HSE06 gives Mn on Ga's site in zinc-blende GaAs (F-43m) (charge 0, spin 2, about C3v symmetry, nucleus: As with 4 Ga at 2.44 to 2.45 Å, 6.21 Å from the atom with the most spin, mean of 6 alike) (remark: the isotropic part lacks core polarization; in a test radical the isotropic part was over 25% off the all-electron value) a principal ⁷⁵As hyperfine value (smallest in size) of 3.96 MHz, a principal ⁷⁵As hyperfine value (middle in size) of 4.67 MHz and a principal ⁷⁵As hyperfine value (largest in size) of 5.68 MHz.